{"compound": "LuNbN2Br2", "system": "2D sheet, cell parameters taken from ScNbN2Br2", "method": "PBEsol", "remark": "doubtful", "CBM depth below vacuum [eV]": 5.78}
{"compound": "Ga2B2N3As", "space_group": "Pmm2", "system": "at p = 2 GPa", "method": "rev-vdW-DF2", "calculated electronic band gap [eV]": 1.16}